compound  space group  system  method  result
zinc-blende CdTe  F-43m  Li on Cd's site  DD-RSH-CAM  shortest Li–Te bond length, q = +1 2.61 angstrom; lithium displacement from the lattice site in the +1 charge state 0.68 angstrom; shortest Li–Te bond length, q = -1 2.70 angstrom; lithium displacement from the lattice site in the -1 charge state 0.07 angstrom
ordered Mg₀.₇₅Cd₀.₂₅Te  P4̄3m, #215  Li_Cd defect, alloy with an ordered atomic arrangement  DD-RSH-CAM  shortest Li–Te bond length, q = +1 2.61 angstrom; lithium displacement from the lattice site in the +1 charge state 0.52 angstrom
BiSbTe3  P2/m  interstitial Li, an ordered alloy  DD-RSH-CAM  shortest Li–Te bond length, q = +1 2.89 angstrom